DFT results

With DFT-r2SCAN, we obtain for Cu substituting for Si (next to 1 Ni, 5 Pt and 2 Si) in Pt3NiSi4 (P21/m) (6.25% Cu) a density of states N(E) averaged over approximately EF ± 0.4 eV of 0.230 states/eV per atom.
With PBE+D3(BJ), we obtain for Cl substituting for S (site 2 of 6) in NbMoS3Se (P3m1) (16.7% Cl) a density of states N(E) averaged over approximately EF ± 0.4 eV of 0.552 states/eV per atom.